Task: estimate the r2SCAN result for Sb substituting for Si at the coincidence CoSi₂–w-AlN interface (Si-terminated CoSi₂(111), N-terminated AlN(0001̄)) (substituting for Si 2.0 Å from the interface plane, one solute atom per 1.10 nm², matched at 9:13 surface cells, rotated by 13.9°, AlN strained by 0.7% and 0.7%) (remark: not checked against measurements; an idealized interface, with no sites tried inside the AlN; the solute relaxes over 1 Å off that site).
Answer: solute segregation energy, referenced to a substitutional site in bulk CoSi₂ (negative values favour segregation) -0.42 eV